Computed values

| crystal | symmetry | theory | volume [Å3/atom] |
|---|---|---|---|
| CaZrN2 | R-3m | PBEsol | 13.0 |